First-principles data

| Formula | Case | Method | Remark | Result |
|---|---|---|---|---|
| amorphous SiO2 film surface with an areal OH density of 4.1/nm² | reaction O-H* + Hf(NMe2)4 → O-Hf(NMe2)3* + HNMe2 (Hf(NMe2)4 = tetrakis(dimethylamido)hafnium) at a full inhibitor layer of (dimethylamino)dimethyl(octyl)silane (bound by SiMe2(nOct)(NMe2) + H* → SiC10H23* + C2H7N; 2.8 per nm²), surface cell area 1.45 nm² | r2SCAN+rVV10 | not checked against measurements; a higher saddle may lie on the way; an unconfirmed saddle; one patch of a glass that a learned potential made; the slab has a lower form | apparent barrier (transition state vs. separated reactants) 1.69 eV; ETS − EIS, with the adsorbed state as initial state (IS) 2.71 eV |
| bare Ru(0001) | reaction [C4H9S]* + Hf(MeCp)2Me2 → Me* + [C4H9S]Hf(MeCp)2Me (Hf(MeCp)2Me2 = dimethylbis(methylcyclopentadienyl)hafnium) at a full inhibitor layer of butanethiol (bound by BuSH → C4H9S* + ½ H2; 5.7 per nm²), 1.57 nm² cell | r2SCAN+rVV10 | not checked against measurements; a structure isn't fully relaxed; an inhibitor lifts off the surface, over an unknown barrier; from a constrained structure, not a true saddle | apparent barrier (transition state vs. separated reactants) 3.38 eV; ETS − EIS, with the adsorbed state as initial state (IS) 3.97 eV |
| amorphous HfO2 film surface with an areal OH density of 6.7/nm² | reaction O-H* + ZrCp(NMe2)3 → O-Zr(C5H5)(NMe2)2* + HNMe2 (ZrCp(NMe2)3 = (cyclopentadienyl)tris(dimethylamido)zirconium) at a full inhibitor layer of (dimethylamino)trimethylsilane (bound by SiMe3(NMe2) + H* → SiC3H9* + C2H7N; 2.5 per nm²), surface cell area 1.19 nm² | optB88-vdW//r2SCAN+rVV10 | not checked against measurements; a surface atom is drawn up, over an unknown barrier; an unconfirmed saddle; one patch of a glass that a learned potential made | apparent barrier (transition state vs. separated reactants) 0.85 eV; ETS − EIS, with the adsorbed state as initial state (IS) 1.93 eV |
| clean (110) surface of tungsten | reaction [C2H6N]* + MoO2Br2 → Br* + [C2H6N]MoO2Br* at a full inhibitor layer of bis(dimethylamino)dimethylsilane (bound by SiMe2(NMe2)2 → SiC4H12N* + C2H6N*; 1.3 per nm²), surface cell area 1.48 nm² | rev-vdW-DF2//r2SCAN+rVV10 | not checked against measurements | apparent barrier (transition state vs. separated reactants) -3.14 eV; ΔEr for forming the adsorbed products from the non-interacting reactants -3.85 eV; reaction energy between isolated reactants and isolated products -0.60 eV |
| bare Cu(111) | reaction [C4H9S]* + AlH3(NMe3) → [C4H9S]AlH3* + NMe3 (AlH3(NMe3) = trihydrido(trimethylamine)aluminium) at a full inhibitor layer of butanethiol (bound by BuSH → C4H9S* + ½ H2; 6.1 per nm²), 1.48 nm² cell | optB88-vdW//r2SCAN+rVV10 | not checked against measurements; a higher saddle may lie on the way | apparent barrier (transition state vs. separated reactants) 2.10 eV; ETS − EIS, with the adsorbed state as initial state (IS) 2.49 eV |
| bare TiN(100) | reaction Mo(CO)6 → Mo(CO)5* + CO* at a full inhibitor layer of 3-hexyne (bound by hexyne → C6H9* + ½ H2; 2.8 per nm²), 1.78 nm² cell | r2SCAN+rVV10 | not checked against measurements; from a constrained structure, not a true saddle | apparent barrier (transition state vs. separated reactants) 0.63 eV; ETS(inhibited) − ETS(uninhibited), each at its best site 1.72 eV |
| Mo(110)-(2×1)-O (0.5 ML, threefold hollow sites) | reaction [C4H9S]* + Ru(tmm)(CO)3 → [C4H9S]Ru(tmm)(CO)2* + CO (Ru(tmm)(CO)3 = tricarbonyl(trimethylenemethane)ruthenium) at a full inhibitor layer of butanethiol (bound by BuSH → C4H9S* + ½ H2; 5.0 per nm²), surface cell area 1.82 nm² | rev-vdW-DF2//r2SCAN+rVV10 | not checked against measurements; from a constrained structure, not a true saddle | apparent barrier (transition state vs. separated reactants) 2.95 eV; ETS − EIS, with the adsorbed state as initial state (IS) 3.43 eV |